Computed values

a vacuum-separated HfO2 (010) slab containing 6 cation planes and constructed from the antipolar orthorhombic structure (space group Pbca) (indices for (a, b, c) = (10.0, 5.2, 5.0) Å, 2 HF(ads) per 50 Å² on each side) was studied in LDA on r2SCAN+rVV10 geometries (remark: not checked against measurements; sensitive to the arrangement of H), where its magnitude of the difference between its faces' vacuum levels equals 0.01 eV.
Within r2SCAN on r2SCAN+rVV10 geometries, a vacuum-separated ZrO2 (100) slab containing 7 cation planes and constructed from the antipolar orthorhombic structure (space group Pbca) (bare slab, Miller indices for a 10.1 × 5.3 × 5.1 Å cell) (remark: not checked against measurements) is found to have a magnitude of the difference between its faces' vacuum levels of 0.18 eV.
Within r2SCAN on r2SCAN+rVV10 geometries, a freestanding Hf0.5Zr0.5O2 membrane with (111) faces and 5 cation layers, derived from the monoclinic P21/c polymorph (hafnium and zirconium occupying alternate planes, 3 NH3 added to each face of the 49 Å² cell) (remark: not checked against measurements; sensitive to the arrangement of H) is found to have a magnitude of the difference between its faces' vacuum levels of 0.00 eV.